HgIBr (Pmmn) by DD-r2SCANH with spin-orbit coupling => DD-r2SCANH minimum direct gap minus fundamental gap 0.00 eV
ordered Na0.8Li0.2F (Immm) by DD-r2SCANH => DD-r2SCANH minimum direct gap minus fundamental gap 0.00 eV
RbPaF6 (Fm-3m) by DD-r2SCANH with spin-orbit coupling => DD-r2SCANH minimum direct gap minus fundamental gap 0.00 eV
LiSrScF6 (P-31c) by DD-r2SCANH with spin-orbit coupling => DD-r2SCANH minimum direct gap minus fundamental gap 0.02 eV
CsK2Sb (Fm-3m) by DD-r2SCANH with spin-orbit coupling => DD-r2SCANH minimum direct gap minus fundamental gap 0.00 eV
SiHCl3 (Pnma) by DD-r2SCANH => DD-r2SCANH minimum direct gap minus fundamental gap 0.01 eV
RaPtI6 (R-3) by DD-r2SCANH with spin-orbit coupling => DD-r2SCANH minimum direct gap minus fundamental gap 0.00 eV
KB5O7(OH)2 (P21/c) by DD-r2SCANH => DD-r2SCANH minimum direct gap minus fundamental gap 0.03 eV
KClO4 (potassium perchlorate) (P6222) by DD-r2SCANH => DD-r2SCANH minimum direct gap minus fundamental gap 0.00 eV
CsCu3S2 (P-3m1) by DD-r2SCANH with spin-orbit coupling => DD-r2SCANH minimum direct gap minus fundamental gap 0.37 eV
Li3CuO3 (P42/mnm) by DD-r2SCANH with spin-orbit coupling => DD-r2SCANH minimum direct gap minus fundamental gap 0.16 eV
Y2B4O8(C2O4) (P-1) by DD-r2SCANH with spin-orbit coupling => DD-r2SCANH minimum direct gap minus fundamental gap 0.02 eV